Computed values

Calculations on InBi₂ in P6/mmm (-0.8% uniaxial strain along [1-100]) with PET-OMAD-S (machine-learned potential) yield a V/N of 29.9 Å^3/atom.